According to ωB97M-V/SMD//B3LYP-D4, the cleavage of the Si–Si bond in the Si cluster model Si(SiH3)3-SiH3 by aqueous HF2⁻ (3 further explicit waters, etchant at 1 mol/L, associative path) (remark: this method missed its lab check; the change with temperature is unreliable) has a Gibbs energy of activation at 80 °C taken as the largest increase from the reactants or any preceding minimum of 139.3 kJ/mol and a decadic logarithm of the Eyring–Polanyi rate per bond in s⁻¹ at 80 °C with etchant at 1 mol dm⁻³ of -7.7.
At the ωB97M-V/SMD//B3LYP-D4 level, aqueous Ge–Ge hydrolysis of the germanium model cluster GeH(GeH3)F–GeH3 (3 further explicit waters, in pure water, associative path) (remark: this method missed its lab check; the change with temperature is unreliable; ωB97M-V's barriers for Ge and SiGe are far above those from measured etch rates) shows a Gibbs energy of activation at 80 °C taken as the largest increase from the reactants or any preceding minimum of 151.4 kJ/mol, a log10 of the reaction rate per bond in 1/s from the Eyring equation for pure water at 80 °C of -9.5, a Gibbs energy of activation at 160 °C taken as the largest increase from the reactants or any preceding minimum of 164.5 kJ/mol and a log10 of the reaction rate per bond in 1/s from the Eyring equation for pure water at 160 °C of -6.9.
At the ωB97M-V/SMD//B3LYP-D4 level, aqueous-phase oxidation of Ge(OH)3-H at the Ge-H bond by the HO2⁻ anion (3 further explicit waters, etchant at 1 mol/L, multistep oxidation) (remark: this method missed its lab check; the change with temperature is unreliable; probably too high, as this functional overestimates saddles with a long O-O bond; ωB97M-V's barriers for Ge and SiGe are far above those from measured etch rates) shows a Gibbs energy of activation at 80 °C taken as the largest increase from the reactants or any preceding minimum of 103.6 kJ/mol and a decadic logarithm of the Eyring–Polanyi rate per bond in s⁻¹ at 80 °C with etchant at 1 mol dm⁻³ of -2.5.
At the ωB97M-V/SMD//B3LYP-D4 level, Si–Si bond cleavage in Si(SiH3)2(OH)-SiH3 (a cluster model of silicon) via acid hydrolysis with aqueous H3O⁺ (3 further explicit waters, etchant at 1 mol/L, direct path with no adduct) (remark: this method missed its lab check; the change with temperature is unreliable; probably too high, as the hydronium must stay beside the bond) shows a Gibbs energy of activation at 80 °C taken as the largest increase from the reactants or any preceding minimum of 172.7 kJ/mol, a decadic logarithm of the Eyring–Polanyi rate per bond in s⁻¹ at 80 °C with etchant at 1 mol dm⁻³ of -12.7, a Gibbs energy of activation at 160 °C taken as the largest increase from the reactants or any preceding minimum of 190.4 kJ/mol and a decadic logarithm of the Eyring–Polanyi rate per bond in s⁻¹ at 160 °C with etchant at 1 mol dm⁻³ of -10.0.
According to ωB97M-V/SMD//B3LYP-D4, the aqueous cleavage of the Si-Si bond of Si(OH)-Si at a corner of a ten-atom cage cut from silicon and capped with H, as on a (111) face (a cluster model of silicon) by F⁻ (3 further explicit waters, etchant at 1 mol/L, associative path) (remark: this method missed its lab check; the change with temperature is unreliable) has a Gibbs energy of activation at 80 °C taken as the largest increase from the reactants or any preceding minimum of 75.4 kJ/mol and a decadic logarithm of the Eyring–Polanyi rate per bond in s⁻¹ at 80 °C with etchant at 1 mol dm⁻³ of 1.7.
According to ωB97M-V/SMD//B3LYP-D4, hydrolytic cleavage of the tin–oxygen bond of the SnO2 model compound Sn(OH)2F-OSn(OH)3 by H3O⁺ in aqueous acid (3 further explicit waters, etchant at 1 mol/L, hydrolysis) (remark: this method missed its lab check; the change with temperature is unreliable; the metal has fewer neighbors than in many solids, so may react far more easily than its film; the metal may hold too few waters; ωB97M-V's barriers on metals are below measured ones; forms with a further bridge, which can be much lower, were left out) has a Gibbs energy of activation at 80 °C taken as the largest increase from the reactants or any preceding minimum of 46.2 kJ/mol, a decadic logarithm of the Eyring–Polanyi rate per bond in s⁻¹ at 80 °C with etchant at 1 mol dm⁻³ of 6.0, a Gibbs energy of activation at 160 °C taken as the largest increase from the reactants or any preceding minimum of 47.3 kJ/mol and a decadic logarithm of the Eyring–Polanyi rate per bond in s⁻¹ at 160 °C with etchant at 1 mol dm⁻³ of 7.3.
According to ωB97M-V/SMD//B3LYP-D4, the Ge-Si bond-breaking step in wet etching of SiGe (modeled by the Ge(SiH3)F2-SiH3 cluster) by liquid water (3 further explicit waters, in pure water, direct path with no adduct) (remark: this method missed its lab check; the change with temperature is unreliable; ωB97M-V's barriers for Ge and SiGe are far above those from measured etch rates) has a Gibbs energy of activation at 80 °C taken as the largest increase from the reactants or any preceding minimum of 169.9 kJ/mol, a log10 of the reaction rate per bond in 1/s from the Eyring equation for pure water at 80 °C of -12.3, a Gibbs energy of activation at 160 °C taken as the largest increase from the reactants or any preceding minimum of 183.1 kJ/mol and a log10 of the reaction rate per bond in 1/s from the Eyring equation for pure water at 160 °C of -9.1.
According to ωB97M-V/SMD//B3LYP-D4, the aqueous cleavage of the Si-Si bond of Si(OH)-Si under the dimer of a nine-atom cage cut from Si(100) and capped with H (a cluster model of silicon) by HF (3 further explicit waters, etchant at 1 mol/L, associative path) (remark: this method missed its lab check; the change with temperature is unreliable) has a Gibbs energy of activation at 80 °C taken as the largest increase from the reactants or any preceding minimum of 82.7 kJ/mol and a decadic logarithm of the Eyring–Polanyi rate per bond in s⁻¹ at 80 °C with etchant at 1 mol dm⁻³ of 0.6.
At the ωB97M-V/SMD//B3LYP-D4 level, the aqueous cleavage of the Si-O bond of Si(CH3)3-OSi(OH)3 (a cluster model of a silylated oxide or low-k film) by HF with H3PO4 (3 further explicit waters, etchant at 1 mol/L, its parts already together, direct path with no adduct) (remark: this method missed its lab check; the change with temperature is unreliable) shows a Gibbs energy of activation at 80 °C taken as the largest increase from the reactants or any preceding minimum of 102.7 kJ/mol, a per-bond log10 TST rate (rate in s⁻¹) for 1 M preassociated etchant at T = 80 °C of -2.3, a Gibbs energy of activation at 160 °C taken as the largest increase from the reactants or any preceding minimum of 119.2 kJ/mol and a per-bond log10 TST rate (rate in s⁻¹) for 1 M preassociated etchant at T = 160 °C of -1.4.
At the ωB97M-V/SMD//B3LYP-D4 level, N(CH3)4⁺-assisted Si–O cleavage by aqueous OH⁻ in the Si(OH)3-OSiH3 model of SiO2 (3 further explicit waters, etchant at 1 mol/L, its parts already together, associative path) (remark: this method missed its lab check; the change with temperature is unreliable) shows a Gibbs energy of activation at 80 °C taken as the largest increase from the reactants or any preceding minimum of 53.9 kJ/mol and a per-bond log10 TST rate (rate in s⁻¹) for 1 M preassociated etchant at T = 80 °C of 4.9.
At the ωB97M-V/SMD//B3LYP-D4 level, the aqueous cleavage of the Si-Si bond of SiH3-SiH3 (a cluster model of silicon) by water (helped by F⁻) (3 further explicit waters, etchant at 1 mol/L, direct path with no adduct) (remark: this method missed its lab check; the change with temperature is unreliable; rough, as its top isn't a saddle) shows a Gibbs energy of activation at 80 °C taken as the largest increase from the reactants or any preceding minimum of 109.8 kJ/mol and a decadic logarithm of the Eyring–Polanyi rate per bond in s⁻¹ at 80 °C with etchant at 1 mol dm⁻³ of -3.4.
At the ωB97M-V/SMD//B3LYP-D4 level, the rupture of the Si–F bond on acid (H3O⁺) hydrolysis of Si(OH)3-F in water (3 further explicit waters, etchant at 1 mol/L, associative path) (remark: this method missed its lab check; the change with temperature is unreliable; probably too high, as the hydronium must stay beside the bond) shows a Gibbs energy of activation at 80 °C taken as the largest increase from the reactants or any preceding minimum of 108.7 kJ/mol, a decadic logarithm of the Eyring–Polanyi rate per bond in s⁻¹ at 80 °C with etchant at 1 mol dm⁻³ of -3.2, a Gibbs energy of activation at 160 °C taken as the largest increase from the reactants or any preceding minimum of 124.4 kJ/mol and a decadic logarithm of the Eyring–Polanyi rate per bond in s⁻¹ at 160 °C with etchant at 1 mol dm⁻³ of -2.0.
According to ωB97M-V/SMD//B3LYP-D4, the Si-O bond-breaking step in wet etching of SiO2 (modeled by the Si(OH)3-OSiF3 cluster) by liquid water (3 further explicit waters, in pure water, associative path) (remark: this method missed its lab check; the change with temperature is unreliable) has a Gibbs energy of activation at 80 °C taken as the largest increase from the reactants or any preceding minimum of 84.2 kJ/mol, a log10 of the reaction rate per bond in 1/s from the Eyring equation for pure water at 80 °C of 0.4, a Gibbs energy of activation at 160 °C taken as the largest increase from the reactants or any preceding minimum of 99.8 kJ/mol and a log10 of the reaction rate per bond in 1/s from the Eyring equation for pure water at 160 °C of 0.9.
According to ωB97M-V/SMD//B3LYP-D4, the aqueous oxidation of the Si-P bond of SiH2(OH)-PH2 (a cluster model of phosphorus-doped silicon) by H2O2 (3 further explicit waters, etchant at 1 mol/L, multistep oxidation) (remark: this method missed its lab check; the change with temperature is unreliable; leaves out a competing branch in which the oxidant splits) has a Gibbs energy of activation at 80 °C taken as the largest increase from the reactants or any preceding minimum of 116.4 kJ/mol and a decadic logarithm of the Eyring–Polanyi rate per bond in s⁻¹ at 80 °C with etchant at 1 mol dm⁻³ of -4.4.
At the ωB97M-V/SMD//B3LYP-D4 level, the aqueous cleavage of the Si-N bond of Si(CH2SiH3)(OH)2-NHSiH3 (a cluster model of SiCN) by water (helped by H3PO4) (3 further explicit waters, etchant at 1 mol/L, associative path) (remark: this method missed its lab check; the change with temperature is unreliable; ωB97M-V's Si-N barriers are far below those from measured etch rates) shows a Gibbs energy of activation at 80 °C taken as the largest increase from the reactants or any preceding minimum of 53.5 kJ/mol, a decadic logarithm of the Eyring–Polanyi rate per bond in s⁻¹ at 80 °C with etchant at 1 mol dm⁻³ of 4.9, a Gibbs energy of activation at 160 °C taken as the largest increase from the reactants or any preceding minimum of 70.8 kJ/mol and a decadic logarithm of the Eyring–Polanyi rate per bond in s⁻¹ at 160 °C with etchant at 1 mol dm⁻³ of 4.4.
At the ωB97M-V/SMD//B3LYP-D4 level, the aqueous reaction of HF with Hf(OH)3-NHHf(OH)3 (a model cluster for the oxidised surface of hafnium nitride) that breaks the Hf–N bond (3 further explicit waters, etchant at 1 mol/L, a path on which the metal first binds the new group) (remark: this method missed its lab check; the change with temperature is unreliable; rough, as its top isn't a saddle; the metal has fewer neighbors than in many solids, so may react far more easily than its film; the metal may hold too few waters; ωB97M-V's barriers on metals are below measured ones; forms with a further bridge, which can be much lower, were left out) shows a Gibbs energy of activation at 80 °C taken as the largest increase from the reactants or any preceding minimum of 45.1 kJ/mol and a decadic logarithm of the Eyring–Polanyi rate per bond in s⁻¹ at 80 °C with etchant at 1 mol dm⁻³ of 6.2.